DFT results

orthorhombic GeSiO4 (Fdd2)
functional: DFT-r2SCAN
average volume per atom: 15 Å3/atom

orthorhombic RbCaClBr2 (Cmcm), lattice fixed to that of KCaClBr2
functional: DFT-PBEsol
GH: 12.07 GPa
modulus of elasticity (Hill average): 31.75 GPa
Hill-averaged Poisson ratio: 0.315
vL (polycrystal): 3.526 km s⁻¹
shear sound speed (polycrystalline): 1.833 km s⁻¹